Simulation summary

[RPBE] PtSi (Pnma), interstitial B (remark: not checked against measurements; the crystal distorts easily, so it may depend on the cell; a host atom left its site as it relaxed): formation energy relative to that of B's most stable site (extreme Pt-rich limit, where a native defect costs no energy) = 1.77 eV, formation energy relative to that of B's most stable site (extreme Si-rich limit, where a native defect costs no energy) = 1.78 eV, formation energy relative to that of B's most stable site (chemical potentials midway between their two extremes) = 1.49 eV
[ωB97M-V//PBE0-D3(BJ)] gas-phase reaction WHCl4 → WCl3 + HCl (remark: not checked against measurements; spin-contaminated; the products need a change of spin): activation enthalpy at 298 K (one step) = 161.6 kJ/mol, Gibbs energy of activation at 298 K and 1 bar (one step) = 155 kJ/mol, Gibbs energy of activation at 500 K and 1 bar (one step) = 152 kJ/mol, Gibbs energy of activation at 700 K and 1 bar (one step) = 149 kJ/mol
[r2SCAN+rVV10] HfO₂ in the tetragonal P42/nmc phase, lattice-matched to the polar phase's (001) plane under -3% biaxial strain, in its own preferred orientation by energy (remark: not checked against measurements): mean optical permittivity = 4.77
[B3LYP-D4/C-PCM] second transition state in the aqueous cleavage of the Si-O bond of Si(OH)3-OH by NH3, 3 further explicit waters, etchant at 1 mol/L, associative path; at this point: 2 H transfers: Si-O distance (bond to the leaving group) = 1.862 Å, magnitude of the imaginary frequency = 816 cm-1
[DFT (PBEsol)] [12̄10] symmetric tilt grain boundary with (101̄2) boundary plane in hcp Ti (remark: the same calculation in r2SCAN missed its lab check): grain boundary energy = 0.339 J/m²
[rev-vdW-DF2] CCHC(CC)CHCHCC* → CCHCCHCHCC* + C2* on Ru(0001) (remark: this method missed its lab check): activation barrier from the adsorbed reactant = 1.31 eV
[HSE06 on r2SCAN geometries] amorphous GaZnO_x (Ga/Zn = 1/1), Zn atom (bonded to 4 O; 2.74 Å from the defect) at an O vacancy (charge 0; the missing O was bonded to 1 Ga and 3 Zn; nearest metals Ga at 1.6 Å, Zn at 1.8 Å, Zn at 2.5 Å, Zn at 2.7 Å and Ga at 3.6 Å) (remark: such values missed their lab check; a learned potential made the glass): quadrupole coupling C_Q of ⁶⁷Zn = 25.5 MHz
[HSE06 on r2SCAN geometries] amorphous InZnO_x (In/Zn = 1/3), Zn atom (bonded to 4 O at 1.94 to 2.02 Å), defect-free, melt-quenched sample 3 (remark: such values missed their lab check; a learned potential made the glass): quadrupole coupling C_Q of ⁶⁷Zn = 16.5 MHz